First-principles data

| Formula | Symmetry | Theory | Largest atomic moment [μB] | Magnetisation [T] | Lead of parallel spins over the best other order [meV per magnetic atom] |
|---|---|---|---|---|---|
| CrB3O6 | Ibam, no. 72 | DFT (PBE) | 2.38 | 0.00 | -3 |